First-principles data

| Compound | Space group | Case | Functional | Remark | Result | measured |
|---|---|---|---|---|---|---|
| MnP-type NiSi | Pnma | -1% biaxial strain in the (001) plane | DFT (PBE) | - | density of states within about 0.2 eV of the Fermi energy 0.297 states/eV per atom; mean biaxial stress (tension positive) -2.896 GPa | - |
| Ni$_{3}$RuN | C2/m | - | DFT (PBEsol) | - | density of states within about 0.2 eV of the Fermi energy 0.801 states/eV per atom | - |
| Co$_{3}$PtSiS$_{2}$ | R$\bar{3}$m | external pressure of 5 GPa | RPBE | - | density of states within about 0.2 eV of the Fermi energy 0.807 states/eV per atom; spin polarisation near the Fermi level 13.91 %; highest spin moment of any atom 0.592 Bohr magnetons | - |
| CrC | P$\bar{6}$m2 | at the lattice parameters of MoC | DFT (PBEsol) | - | density of states within about 0.2 eV of the Fermi energy 0.427 states/eV per atom; average Fermi velocity 2.865 10⁵ m/s; highest spin moment of any atom 0.000 Bohr magnetons | - |
| T′-CuLa$_{2}$O$_{4}$ | I4/mmm | - | r2SCAN meta-GGA | doubtful | density of states within about 0.2 eV of the Fermi energy 0.105 states/eV per atom | - |
| ordered Sn$_{0.5}$Ge$_{0.5}$ | F222 | - | LAK | - | density of states within about 0.2 eV of the Fermi energy 0.398 states/eV per atom | - |
| Sb | Im-3m | - | DFT-LDA | - | density of states within about 0.2 eV of the Fermi energy 0.628 states/eV per atom; average Fermi velocity 13.98 10⁵ m/s; Hill shear modulus 24.05 GPa; Hill-averaged Young's modulus 64.71 GPa; elastic tensor component C$_{11}$ 93.08 GPa; elastic tensor component C$_{12}$ 57.90 GPa | Sb (R-3m): shear modulus = 20.4 GPa, Young's modulus = 77.8 GPa |
| antiperovskite PtCr$_{3}$N | - | - | DFT (PBEsol) | - | density of states within about 0.2 eV of the Fermi energy 1.362 states/eV per atom; spin polarisation near the Fermi level 5.59 %; highest spin moment of any atom 0.328 Bohr magnetons | - |
| Mo$_{2}$VSc | P2/m | (010)-plane biaxial strain: +3%, cell clamped out of plane | revPBE | - | density of states within about 0.2 eV of the Fermi energy 1.131 states/eV per atom; average Fermi velocity 3.253 10⁵ m/s; strain energy E$_{s}$ 29.00 meV/atom; mean biaxial stress (tension positive) 8.476 GPa | - |
| ordered Si$_{0.5}$Ge$_{0.25}$Sn$_{0.25}$ | R3m | +1% strain applied along the [0001] axis | WC | - | density of states within about 0.2 eV of the Fermi energy 0.080 states/eV per atom | - |
| D022 VNi3 | I4/mmm | -0.5% uniaxial strain along [001] | DFT-LDA | - | density of states within about 0.2 eV of the Fermi energy 0.655 states/eV per atom; average Fermi velocity 2.750 10⁵ m/s | - |
| wilkmanite (Ni3Se4) | C2/m | +1.5% biaxial strain in the (010) plane | DFT-LDA | - | density of states within about 0.2 eV of the Fermi energy 0.603 states/eV per atom | - |
| MnFeCoNi | Pmm2 | - | r²SCAN+rVV10 | - | density of states within about 0.2 eV of the Fermi energy 0.730 states/eV per atom; average Fermi velocity 3.330 10⁵ m/s; spin polarisation near the Fermi level -49.34 %; highest spin moment of any atom 3.256 Bohr magnetons | - |
| CuAgRu | Imm2 | external pressure of 3 GPa | DFT (PBEsol) | - | density of states within about 0.2 eV of the Fermi energy 1.139 states/eV per atom; average Fermi velocity 3.365 10⁵ m/s | - |
| Ga$_{2}$BaH$_{2}$ | P$\bar{3}$m1 | -3% strain applied along the [0001] axis | DFT (PBEsol) | - | density of states within about 0.2 eV of the Fermi energy 0.046 states/eV per atom; strain energy E$_{s}$ 2.751 meV/atom; uniaxial tensile stress (negative in compression) -1.528 GPa | - |
| Co$_{3}$ZrB$_{2}$ | P6/mmm | - | LAK | - | density of states within about 0.2 eV of the Fermi energy 0.406 states/eV per atom | - |
| IrRu | P$\bar{6}$m2 | under biaxial strain of +1% in the (10$\bar{1}$0) plane | DFT (PBE) | - | density of states within about 0.2 eV of the Fermi energy 0.964 states/eV per atom; average Fermi velocity 5.208 10⁵ m/s; strain energy E$_{s}$ 5.847 meV/atom; mean biaxial stress (tension positive) 6.603 GPa | - |
| CuAgCeGe$_{2}$ | I$\bar{4}$m2 | under biaxial strain of -0.5% in the (001) plane | DFT (PBE) | doubtful | density of states within about 0.2 eV of the Fermi energy 1.526 states/eV per atom; spin polarisation near the Fermi level 78.42 % | - |
| Hf4ZrN5 | R-3m | - | DFT (PBEsol) | - | density of states within about 0.2 eV of the Fermi energy 0.328 states/eV per atom | - |
| Mo$_{2}$WTa | Fm$\bar{3}$m | - | rSCAN | - | density of states within about 0.2 eV of the Fermi energy 0.429 states/eV per atom; average Fermi velocity 7.321 10⁵ m/s | - |
| Ni$_{2}$CoGe$_{6}$ | Immm | at the lattice parameters of CoNi$_{2}$Si$_{6}$ | DFT (PBEsol) | - | density of states within about 0.2 eV of the Fermi energy 0.239 states/eV per atom | - |
| alpha-SnO | P4/nmm | -0.8% biaxial strain in the (001) plane | rSCAN | - | density of states within about 0.2 eV of the Fermi energy 0.032 states/eV per atom | - |
| MoNb$_{2}$GeSi$_{5}$ | Cm | - | DFT-LDA | - | density of states within about 0.2 eV of the Fermi energy 0.270 states/eV per atom | - |
| CrMo$_{3}$N$_{4}$ | P2/m | - | LAK | doubtful | density of states within about 0.2 eV of the Fermi energy 0.489 states/eV per atom | - |